[LAK on r2SCAN geometries] amorphous gallium-zinc oxide (2:1 Ga:Zn), 24 Zn atoms, quenched structure 3, no defects (remark: such values missed their lab check; a learned potential made the glass): mean absolute ⁶⁷Zn quadrupolar coupling constant C_Q over all sites = 23.7 MHz, mean absolute ⁶⁷Zn quadrupolar coupling constant C_Q over the 16 sites coordinated by 4 O atoms = 24.3 MHz, mean absolute ⁶⁷Zn quadrupolar coupling constant C_Q over the 5 sites coordinated by 5 O atoms = 19.7 MHz